Calculations on the gas-phase reaction AuMe3(OH2) → AuMe3 + H2O with a collision-limit estimate on r2SCAN-D4//PBE0-D3(BJ) (remark: not checked against measurements) yield an upper bound on log10(k∞/s⁻¹) at 200 °C of 9.9, an upper bound on log10(k∞/s⁻¹) at 300 °C of 11.1 and an upper bound on log10(k∞/s⁻¹) at 400 °C of 11.9.

Calculations on the gas-phase reaction GeMe3(NHiPr) → GeMe3 + NHiPr with a collision-limit estimate on PBE0-D3(BJ) (remark: not checked against measurements) yield an upper bound on log10(k∞/s⁻¹) at 200 °C of -16.7, an upper bound on log10(k∞/s⁻¹) at 300 °C of -10.3 and an upper bound on log10(k∞/s⁻¹) at 400 °C of -5.8.

With a collision-limit estimate on CCSD(T)//PBE0-D3(BJ), we obtain for the gas-phase reaction Ti(CH2tBu)Cl3 → TiCl3 + CH2tBu (remark: not checked against measurements) an upper bound on log10(k∞/s⁻¹) at 200 °C of -4.9, an upper bound on log10(k∞/s⁻¹) at 300 °C of -0.6 and an upper bound on log10(k∞/s⁻¹) at 400 °C of 2.4.

With a collision-limit estimate on CCSD(T)//PBE0-D3(BJ), we obtain for the gas-phase reaction TaCl4I → TaCl3I + Cl (remark: not checked against measurements) an upper bound on log10(k∞/s⁻¹) at 200 °C of -20.1, an upper bound on log10(k∞/s⁻¹) at 300 °C of -13.6 and an upper bound on log10(k∞/s⁻¹) at 400 °C of -9.0.

Calculations on the gas-phase reaction SnPhCl3 → SnCl3 + Ph with a collision-limit estimate on PBE0-D3(BJ) (remark: not checked against measurements) yield an upper bound on log10(k∞/s⁻¹) at 200 °C of -14.6, an upper bound on log10(k∞/s⁻¹) at 300 °C of -8.7 and an upper bound on log10(k∞/s⁻¹) at 400 °C of -4.5.

Calculations on the gas-phase reaction RuCpCl(CO)2 → RuCp(CO)2 + Cl with a collision-limit estimate on ωB97M(2)//PBE0-D3(BJ) (remark: not checked against measurements) yield an upper bound on log10(k∞/s⁻¹) at 200 °C of -19.8, an upper bound on log10(k∞/s⁻¹) at 300 °C of -13.4 and an upper bound on log10(k∞/s⁻¹) at 400 °C of -8.9.

With a collision-limit estimate on ωB97M-V//PBE0-D3(BJ), we obtain for the gas-phase reaction SiMe3(OMe) → SiMe3 + OMe (remark: not checked against measurements) an upper bound on log10(k∞/s⁻¹) at 200 °C of -35.6, an upper bound on log10(k∞/s⁻¹) at 300 °C of -26.2 and an upper bound on log10(k∞/s⁻¹) at 400 °C of -19.5.

With a collision-limit estimate on ωB97M(2)//PBE0-D3(BJ), we obtain for the gas-phase reaction ZnEt2(NMe3) → ZnEt2 + NMe3 (remark: not checked against measurements; at the collision or kT/h limit) an upper bound on log10(k∞/s⁻¹) at 200 °C of 13.0.

Calculations on the gas-phase reaction TaCl5(PMe3) → TaCl5 + PMe3 with a collision-limit estimate on r2SCAN-D4//PBE0-D3(BJ) (remark: not checked against measurements) yield an upper bound on log10(k∞/s⁻¹) at 200 °C of 3.9, an upper bound on log10(k∞/s⁻¹) at 300 °C of 6.4 and an upper bound on log10(k∞/s⁻¹) at 400 °C of 8.1.

With a collision-limit estimate on PBE0-D3(BJ), we obtain for the gas-phase reaction GaH2Et → GaH2 + Et (remark: not checked against measurements) an upper bound on log10(k∞/s⁻¹) at 200 °C of -12.7, an upper bound on log10(k∞/s⁻¹) at 300 °C of -7.2 and an upper bound on log10(k∞/s⁻¹) at 400 °C of -3.4.

Calculations on the gas-phase reaction MnCl2 → MnCl + Cl with a collision-limit estimate on CCSD(T)//PBE0-D3(BJ) (remark: not checked against measurements) yield an upper bound on log10(k∞/s⁻¹) at 200 °C of -31.1, an upper bound on log10(k∞/s⁻¹) at 300 °C of -22.8 and an upper bound on log10(k∞/s⁻¹) at 400 °C of -16.9.

With a collision-limit estimate on CCSD(T)//PBE0-D3(BJ), we obtain for the gas-phase reaction BiCl2(NHMe) → BiCl2 + NHMe (remark: not checked against measurements) an upper bound on log10(k∞/s⁻¹) at 200 °C of -4.8, an upper bound on log10(k∞/s⁻¹) at 300 °C of -0.7 and an upper bound on log10(k∞/s⁻¹) at 400 °C of 2.2.

With a collision-limit estimate on CCSD(T)//PBE0-D3(BJ), we obtain for the gas-phase reaction AsMe2(OEt) → AsMe2 + OEt (remark: not checked against measurements) an upper bound on log10(k∞/s⁻¹) at 200 °C of -13.9, an upper bound on log10(k∞/s⁻¹) at 300 °C of -8.0 and an upper bound on log10(k∞/s⁻¹) at 400 °C of -3.9.

Calculations on the gas-phase reaction Si(OH) → Si + OH with a collision-limit estimate on CCSD(T)//PBE0-D3(BJ) (remark: not checked against measurements) yield an upper bound on log10(k∞/s⁻¹) at 200 °C of -37.5, an upper bound on log10(k∞/s⁻¹) at 300 °C of -28.1 and an upper bound on log10(k∞/s⁻¹) at 400 °C of -21.6.

With a collision-limit estimate on PBE0-D3(BJ), we obtain for the gas-phase reaction SnMe(NMe2)3 → Sn(NMe2)3 + Me (remark: not checked against measurements) an upper bound on log10(k∞/s⁻¹) at 200 °C of -9.2, an upper bound on log10(k∞/s⁻¹) at 300 °C of -4.4 and an upper bound on log10(k∞/s⁻¹) at 400 °C of -1.0.

With a collision-limit estimate on PBE0-D3(BJ), we obtain for the gas-phase reaction Ga(NMe2)2(OiPr) → Ga(NMe2)(OiPr) + NMe2 (remark: not checked against measurements) an upper bound on log10(k∞/s⁻¹) at 200 °C of -11.7, an upper bound on log10(k∞/s⁻¹) at 300 °C of -6.2 and an upper bound on log10(k∞/s⁻¹) at 400 °C of -2.4.

With a collision-limit estimate on r2SCAN-D4//PBE0-D3(BJ), we obtain for the gas-phase reaction SeHCl → SeH + Cl (remark: not checked against measurements) an upper bound on log10(k∞/s⁻¹) at 200 °C of -12.1, an upper bound on log10(k∞/s⁻¹) at 300 °C of -7.3 and an upper bound on log10(k∞/s⁻¹) at 400 °C of -3.9.

Calculations on the gas-phase reaction IrCp(CO)(PF3) → IrCp(CO) + PF3 with a collision-limit estimate on r2SCAN-D4//PBE0-D3(BJ) (remark: not checked against measurements; a ground state's spin is unsure) yield an upper bound on log10(k∞/s⁻¹) at 200 °C of -12.1, an upper bound on log10(k∞/s⁻¹) at 300 °C of -6.6 and an upper bound on log10(k∞/s⁻¹) at 400 °C of -2.7.

Calculations on the gas-phase reaction SnCl3(iPr-amd) → SnCl3 + iPr-amd (iPr-amd: N,N'-diisopropylacetamidinato) with a collision-limit estimate on r2SCAN-D4//PBE0-D3(BJ) (remark: not checked against measurements) yield an upper bound on log10(k∞/s⁻¹) at 200 °C of -12.5, an upper bound on log10(k∞/s⁻¹) at 300 °C of -6.7 and an upper bound on log10(k∞/s⁻¹) at 400 °C of -2.6.

Calculations on the gas-phase reaction Mn(hfac)2 → Mn(hfac) + hfac (hfac: hexafluoroacetylacetonato) with a collision-limit estimate on r2SCAN-D4//PBE0-D3(BJ) (remark: not checked against measurements) yield an upper bound on log10(k∞/s⁻¹) at 200 °C of -29.5, an upper bound on log10(k∞/s⁻¹) at 300 °C of -20.6 and an upper bound on log10(k∞/s⁻¹) at 400 °C of -14.3.

With a collision-limit estimate on ωB97M(2)//PBE0-D3(BJ), we obtain for the gas-phase reaction ZnCl(OAc) → ZnCl + OAc (remark: not checked against measurements) an upper bound on log10(k∞/s⁻¹) at 200 °C of -29.0, an upper bound on log10(k∞/s⁻¹) at 300 °C of -20.7 and an upper bound on log10(k∞/s⁻¹) at 400 °C of -14.8.

With a collision-limit estimate on CCSD(T)//PBE0-D3(BJ), we obtain for the gas-phase reaction [LuF3]2 → 2 LuF3 (remark: not checked against measurements) an upper bound on log10(k∞/s⁻¹) at 200 °C of -11.6, an upper bound on log10(k∞/s⁻¹) at 300 °C of -6.3 and an upper bound on log10(k∞/s⁻¹) at 400 °C of -2.6.

With a collision-limit estimate on CCSD(T)//PBE0-D3(BJ), we obtain for the gas-phase reaction V(O)Me3 → V(O)Me2 + Me (remark: not checked against measurements) an upper bound on log10(k∞/s⁻¹) at 200 °C of -8.9, an upper bound on log10(k∞/s⁻¹) at 300 °C of -4.1 and an upper bound on log10(k∞/s⁻¹) at 400 °C of -0.8.

With a collision-limit estimate on r2SCAN-D4//PBE0-D3(BJ), we obtain for the gas-phase reaction Rh(MeCp)(C2H4)2 → Rh(C2H4)2 + MeCp (remark: not checked against measurements) an upper bound on log10(k∞/s⁻¹) at 200 °C of -15.6, an upper bound on log10(k∞/s⁻¹) at 300 °C of -9.3 and an upper bound on log10(k∞/s⁻¹) at 400 °C of -4.9.

Calculations on the gas-phase reaction TiI2 → TiI + I with a collision-limit estimate on ωB97M(2)//PBE0-D3(BJ) (remark: not checked against measurements) yield an upper bound on log10(k∞/s⁻¹) at 200 °C of -23.4, an upper bound on log10(k∞/s⁻¹) at 300 °C of -16.5 and an upper bound on log10(k∞/s⁻¹) at 400 °C of -11.6.

Calculations on the gas-phase reaction [Ga(OtBu)3]2 → 2 Ga(OtBu)3 with a collision-limit estimate on r2SCAN-D4//PBE0-D3(BJ) (remark: not checked against measurements) yield an upper bound on log10(k∞/s⁻¹) at 200 °C of -0.5, an upper bound on log10(k∞/s⁻¹) at 300 °C of 3.2 and an upper bound on log10(k∞/s⁻¹) at 400 °C of 5.7.

With a collision-limit estimate on r2SCAN-D4//PBE0-D3(BJ), we obtain for the gas-phase reaction InMe2Ph → InMe2 + Ph (remark: not checked against measurements) an upper bound on log10(k∞/s⁻¹) at 200 °C of -11.6, an upper bound on log10(k∞/s⁻¹) at 300 °C of -6.2 and an upper bound on log10(k∞/s⁻¹) at 400 °C of -2.4.

Calculations on the gas-phase reaction SO2Cl2 → SO2Cl + Cl with a collision-limit estimate on r2SCAN-D4//PBE0-D3(BJ) (remark: not checked against measurements) yield an upper bound on log10(k∞/s⁻¹) at 200 °C of -9.4, an upper bound on log10(k∞/s⁻¹) at 300 °C of -4.7 and an upper bound on log10(k∞/s⁻¹) at 400 °C of -1.4.

Calculations on the gas-phase reaction WCl5(NHMe2) → WCl5 + HNMe2 with a collision-limit estimate on CCSD(T)//PBE0-D3(BJ) (remark: not checked against measurements; spin-orbit coupling is treated only roughly) yield an upper bound on log10(k∞/s⁻¹) at 200 °C of 4.0, an upper bound on log10(k∞/s⁻¹) at 300 °C of 6.5 and an upper bound on log10(k∞/s⁻¹) at 400 °C of 8.2.

With a collision-limit estimate on ωB97M(2)//PBE0-D3(BJ), we obtain for the gas-phase reaction GeMe3I → GeMe2I + Me (remark: not checked against measurements) an upper bound on log10(k∞/s⁻¹) at 200 °C of -18.1, an upper bound on log10(k∞/s⁻¹) at 300 °C of -11.6 and an upper bound on log10(k∞/s⁻¹) at 400 °C of -7.1.

Calculations on the gas-phase reaction GeH3(hmds) → GeH3 + hmds (hmds: bis(trimethylsilyl)amido) with a collision-limit estimate on r2SCAN-D4//PBE0-D3(BJ) (remark: not checked against measurements) yield an upper bound on log10(k∞/s⁻¹) at 200 °C of -17.8, an upper bound on log10(k∞/s⁻¹) at 300 °C of -11.3 and an upper bound on log10(k∞/s⁻¹) at 400 °C of -6.8.

Calculations on the gas-phase reaction SnEt → Sn + Et with a collision-limit estimate on ωB97M(2)//PBE0-D3(BJ) (remark: not checked against measurements; spin-orbit coupling is treated only roughly) yield an upper bound on log10(k∞/s⁻¹) at 200 °C of -3.7, an upper bound on log10(k∞/s⁻¹) at 300 °C of -0.3 and an upper bound on log10(k∞/s⁻¹) at 400 °C of 2.1.